PBEsol predicts that the (010) face of marcasite-type CuSe2 (12.5 Å thick layer) has a DOS within ~0.2 eV of EF of 0.524 states/eV per atom. PET-OMat-S (machine-learned potential) gives the (110) face of ZnSe (8.1 Å thick layer) a surface formation energy of 0.30 J/m^2. As measured, it has a surface energy of 0.6 J/m² ((110) face, fracture energy, fracture experiments). PBE gives the (100) face of WGeSi (space group Cmcm) (9.3 Å thick layer) a DOS within ~0.2 eV of EF of 0.524 states/eV per atom. r2SCAN+D3(BJ) predicts that As(Se) in KNaSe (space group F-43m) (sublattice concentration 1/8) has a ΔE_sub of 3.23 eV. LDA predicts that the (11-20) face of PbCdTe2 (space group R-3m) (6.7 Å thick layer) has a DOS within ~0.2 eV of EF of 0.266 states/eV per atom. PBE+D3(BJ) gives the (11-20) face of Ga2NAs (space group R3m) (7.2 Å thick layer) an electron affinity χ of 3.87 eV. PBE predicts that the (111) face of CaF2-type NiSi2 (12.4 Å thick layer) (remark: doubtful: it includes the strain energy of another functional's geometry) has a surface formation energy of 1.02 J/m^2. PBE gives the (110) surface of zinc-blende AlP (space group F-43m) (15.5 Å film) a computed bandgap energy of 1.22 eV. As measured, bulk AlP (zincblende, F-43m) has a band gap of 2.41 eV (300 K, indirect). HSE06@PBE gives a 2D sheet of W2MoS5Se (remark: doubtful) an ionization potential (IP) of 5.99 eV. PBEsol gives ordered Ga0.25Al0.75Sb0.5As0.5 (space group Pm) an empirically estimated Vickers hardness of 4.953 GPa, a longitudinal wave speed cL in a polycrystal of 4.900 km/s, a transverse sound velocity vt of the polycrystalline aggregate of 2.741 km/s and a Debye temperature (elastic) of 307.2 K. MACE-MPA-0 (machine-learned potential) gives the (100) face of RuSe2 (space group Pnnm) (7.4 Å thick layer) a surface formation energy of 1.37 J/m^2. PBEsol gives Na4Au2CSe (space group Amm2) (remark: doubtful) a DOS within ~0.4 eV of EF of 0.065 states/eV per atom.